Calculated properties

Al2NCl (Pmn2_1) by rev-vdW-DF2 -> ρ 2.533 g cm⁻³, nearest-neighbor distance averaged over all atoms 2.099 Å, a-axis length 2.960 Å, unit-cell parameter b 10.20 Å, cell parameter along the c axis 4.489 Å, mean first-shell distance ⟨R⟩ for the Al site 2.175 Å
Zn5S2SeTe2 (F222) by PBE -> ρ 4.940 g cm⁻³, nearest-neighbor distance averaged over all atoms 2.485 Å
In3As2Sb (I-4m2) by PBEsol (remark: doubtful) -> ρ 5.623 g cm⁻³
Cd4MgTe5 (R3m) by PBEsol -> ρ 5.422 g cm⁻³, nearest-neighbor distance averaged over all atoms 2.804 Å, a-axis length 4.587 Å, cell parameter along the c axis 56.07 Å, average Mg-site bond length (4 nearest neighbors) 2.790 Å
SrV2 (P4_332) by PBE (remark: not the ground state) -> ρ 4.403 g cm⁻³, nearest-neighbor distance averaged over all atoms 2.619 Å, a-axis length 6.588 Å, average V-site bond length (3 nearest neighbors) 2.354 Å
CdZnTe2 (P-4m2) by PBEsol -> ρ 5.854 g cm⁻³, nearest-neighbor distance averaged over all atoms 2.678 Å, a-axis length 4.415 Å, cell parameter along the c axis 6.302 Å, average Cd-site bond length (4 nearest neighbors) 2.785 Å
scheelite-type zirconium silicate by PBEsol -> ρ 5.181 g cm⁻³, nearest-neighbor distance averaged over all atoms 1.740 Å, a-axis length 4.739 Å, cell parameter along the c axis 10.46 Å, average Si-site bond length (4 nearest neighbors) 1.660 Å; vs observed: density 5.16 g/cm³ (reidite, scheelite type), a = 4.73, c = 10.48 Å (scheelite type)
α-quartz germania by PBE -> ρ 4.023 g cm⁻³, nearest-neighbor distance averaged over all atoms 1.767 Å, a-axis length 5.093 Å, cell parameter along the c axis 5.768 Å, average Ge-site bond length (4 nearest neighbors) 1.770 Å; vs observed: density 4.25 g/cm³ (hexagonal, 298 K), a = 4.97, c = 5.65 Å (low-quartz structure, hexagonal)
Ni3Sn (R-3m) by PBE -> ρ 8.558 g cm⁻³, nearest-neighbor distance averaged over all atoms 2.515 Å, a-axis length 2.931 Å, cell parameter along the c axis 23.06 Å, average Sn-site bond length (12 nearest neighbors) 2.794 Å
ZnSnS2 (Pm) by PBEsol -> ρ 4.518 g cm⁻³, nearest-neighbor distance averaged over all atoms 2.403 Å, a-axis length 3.905 Å, unit-cell parameter b 3.918 Å, cell parameter along the c axis 6.221 Å, β (conventional cell) 106.6 °
NiFeSe2 (P-4m2) by rev-vdW-DF2 (remark: not the ground state) -> ρ 6.304 g cm⁻³, nearest-neighbor distance averaged over all atoms 2.342 Å, a-axis length 3.638 Å, cell parameter along the c axis 5.424 Å, average Ni-site bond length (8 nearest neighbors) 2.457 Å
spinel CdIn2O4 (Fd-3m), +0.8% biaxial strain in the (001) plane by PBE -> ρ 6.602 g cm⁻³, nearest-neighbor distance averaged over all atoms 2.215 Å, d_min(O–first shell) 2.211 Å, longest O–X distance (X = first-shell neighbor) 2.239 Å, ε_⊥ (normal to the (001) plane) -1.042 %; vs observed: unstrained CdIn2O4 (spinel, Fd-3m): density 6.92 g/cm³ (powder)